ordered Cd0.8Hg0.2Se0.2Te0.8 (space group Cm, #8), (010)-oriented surface, 6.8 Å thick layer by HSE06 hybrid DFT -> electron affinity (EA) 3.7 eV
In3PdSc4 (space group P4/mmm, #123), (110)-oriented surface, 7.0 Å thick layer by HSEsol (remark: doubtful: it includes the strain energy of another functional's geometry) -> E_surf 1.2 J/m^2
tetragonal Fe2B (space group I4/mcm), Ge substituting for Fe, 1 in 16 by r2SCAN meta-GGA -> a 5.114 angstrom, c lattice constant 4.222 angstrom, average distance from the dopant site to its 15 nearest neighbors 2.541 angstrom, relative variation of the volume per atom 0.600 %
Zr2O, (010) slab, about 8 Å thick, with tin in place of the outermost zirconium by HSE06 hybrid DFT -> density of electronic states g(E) within roughly 0.2 eV on either side of the Fermi level 0.316 states/eV per atom
Hg3Cs2Se4 (space group C2/m, #12), Au_Hg center (next to 4 Se), 1 in every 12 substituted by r2SCAN meta-GGA -> net μ_spin per cell 1 μB, largest single-site spin moment (m_max) 0.199 μB
Sn2Ca, (10-10) slab, thickness: approx. 12 Å by HSEsol -> theoretical band gap 0.0 eV
AlCu2Co, (11-20) slab, about 8 Å thick, with tin in place of the outermost aluminum by GGA-PBEsol -> work function 4.4 eV
Sc4Y3N7 (space group Immm, #71) by SOGGA11 -> theoretical largest eigenvalue gap in the neighborhood of the Fermi level 0.237 eV, theoretical energy separation between the highest filled and lowest empty states 0.237 eV